First-principles data

Compound & Space group & Functional & Calculated electronic band gap [eV] \\
\hline
monoclinic Bi$_2$ScRhO$_6$ & No. 14 & HSE06 & 2.78 \\
rhombohedral TlRu(PO$_4$)$_2$ & No. 148 & r2SCAN & 0.70 \\